Computed values

- In2GaAsP2 (I-4m2): hybrid DFT (HSE06) calculated band gap 1.19 eV